Calculated properties

DFT-PBEsol predicts that BeZn₂Cu₃ (P3̄m1) has a V/N of 11.5 Å3/atom.
DFT-HSE06 predicts that zinc-blende CdTe (F-43m) has a calculated bandgap of 1.59 eV. As measured, it has a band gap of 1.45 eV (cubic).
DFT-PBE gives KYSe₂ (R3̄m) a calculated bandgap of 1.87 eV.
DFT-PBEsol gives KCaF₃ (Pm3̄m) a lowest ω_opt(Γ) (< 0 if imaginary) of -38.14 cm^-1.
SCAN predicts that zinc-blende LiI has an E − E_rocksalt of -18.03 meV atom⁻¹.
DFT-PBEsol predicts that PbTiS3 (P4mm) has a compression modulus of 33 GPa.
DFT-PBEsol predicts that NaCl-type YSe (+1% biaxial strain in the (001) plane) has a basal-plane ρλ of 10.68 10⁻¹⁶ Ω m², a c-axis resistivity–mean free path product of 10.37 10⁻¹⁶ Ω m², a strain energy of 3.408 meV atom⁻¹ and a ⟨σ∥⟩ (tension positive) of 2.253 GPa.
PET-OMAD-S (machine-learned potential) predicts that CaPd₂Si₂ (I4/mmm) has an elastic stiffness constant C44 of 54.66 GPa, a Voigt-Reuss-Hill Poisson ratio ν_VRH of 0.329, a polycrystalline P-wave velocity of 5.224 km/s, a vt (polycrystal) of 2.637 km/s and a Debye temperature derived from elastic moduli of 342.3 K.
DFT (LDA) gives ZnSe (P6₃/mmc) an energy relative to zinc blende of 167.8 meV atom⁻¹.
PET-OMat-S (machine-learned potential) predicts that ZB GaAs (+2.4% uniaxial strain along [110], other dimensions held) has a strain energy of 4.749 meV atom⁻¹ and a uniaxial stress (+ tensile, − compressive) of 2.607 GPa.
DFT-PBE gives α-MoB2 (P6/mmm) (at 15 GPa) (remark: without LO-TO splitting) a highest optical phonon frequency at Γ of 879 cm^-1.
DFT-PBEsol gives cubic Nb₃Sn a unit-cell parameter a of 5.255 Å, a calculated density of 9.094 g/cm^3, an average nearest-neighbor distance of 2.705 Å and a mean nearest-neighbour (NN) distance of tin for a coordination number of 12 of 2.938 Å. In the lab, it shows a = 5.29 Å (powder, 288 K, pulverized single crystal, X-ray diffraction) and a density of 8.92 g/cm³ (Cr3Si type, from X-ray cell, X-ray density).